Computed values

According to DFT (r2SCAN), the (010) surface of LuSeO3Cl (Pnma) (3.4 Å film) has an electron affinity of 1.94 eV. According to DFT-PBEsol, the (100) surface plane of orthorhombic Hg2MgTe5Zn2 (Imm2) (4.4 Å film) has an electron affinity of 3.55 eV. According to r2SCAN+D3(BJ), a sheet of VSe2 (R3m) (2 layers) (remark: doubtful) has an electron affinity of 5.25 eV. According to DFT (r2SCAN), the (100) surface of YAlN2 (Pna21) (11.9 Å film) has an electron affinity of 1.47 eV. At the DFT (r2SCAN) level, the (110) surface plane of monoclinic Pb4S5Sn (C2/m) (7.8 Å film) shows an electron affinity of 3.52 eV. At the DFT-PBEsol level, a slab model of the (11-20) surface of AsBiHg (about 8 Å thick, with Cd for the outermost Hg) shows an electron affinity of 3.94 eV. According to r2SCAN+D3(BJ), the (11-20) surface plane of rhombohedral BeCd4SSe4 (R3m) (4.1 Å film) has an electron affinity of 3.61 eV. At the SG4 level, the (110) surface plane of orthorhombic As2CaHgSr (Cmc2_1) (12.7 Å film) shows an electron affinity of 2.41 eV. According to r2SCAN+rVV10, an As dopant on a P site (AsP) in a sheet of AlNaP2Se6 (12.5% As) has an electron affinity of 4.01 eV. At the mTASK level, the (001) surface plane of monoclinic AgAs2 (P2_1/c) (15.4 Å film) shows an electron affinity of 4.45 eV. At the DFT (LDA) level, a sheet of Cu2CrSe4 (I-42m) (2 layers) shows an electron affinity of 4.83 eV. According to hybrid DFT (HSE06), the (11-20) surface plane of rhombohedral CdPb2SnTe4 (R3m) (8.9 Å film) has an electron affinity of 3.79 eV.